When Zn transport along the coincidence interface of Cu(111) with TaN(0001) of WC type, N-terminated (4:3 lattice match, 30° rotation, strains of -0.6% and -0.6% in TaN) is calculated with DFT (PBEsol) (remark: the same calculation in r2SCAN missed its lab check; an idealized interface), the energy of substitutional Zn relative to the lowest-energy Zn configuration there is 0.00 eV and the energy of the Zn_Cu–v_Cu pair above the most favourable Zn configuration there is 0.38 eV.